N_O in a-InGaZnO4 (at the oxygen site bound to gallium at 1.83 and 1.85 Å and to zinc at 1.96 Å before defect formation) was studied in DD-PBE0 (remark: a learned potential made the glass; not checked against measurements, and a related check on crystals missed; one site in one model), where its (1+/1-) charge transition level below the CBM equals 1.36 eV and its (1+/1-) charge transition level above the VBM equals 2.16 eV.